Calculated properties

Formula, Symmetry, System, Functional, Result
tetragonal LuCo2Ge2, "I4/mmm, tetragonal", under uniaxial strain of +1.5% in the [001] direction, DFT-LDA, volume 14.6 Å³/atom
tetragonal ZrZn5Ga, "P4/mmm, tetragonal", -, r2SCAN meta-GGA, density 6.796 g/cm³; nearest-neighbor distance averaged over all atoms 2.665 angstrom; unit-cell parameter a 4.000 angstrom; unit cell dimension c 7.450 angstrom; mean radius of the first coordination shell around the zinc site 2.851 angstrom